First-principles data

HSE06 hybrid DFT run on InN, Rh at the In position finished: distance from the Rh atom to its nearest neighbour, N (charge +2) = 1.93 Å, displacement of the Rh atom from the lattice site (charge +2) = 0.03 Å
HSE06 hybrid DFT run on cubic BN [F-43m], Rh at the B position finished: distance from the Rh atom to its nearest neighbour, N (charge -1) = 1.90 Å, displacement of the Rh atom from the lattice site (charge -1) = 0.00 Å, distance from the Rh atom to its nearest neighbour, N (charge -2) = 1.91 Å, displacement of the Rh atom from the lattice site (charge -2) = 0.09 Å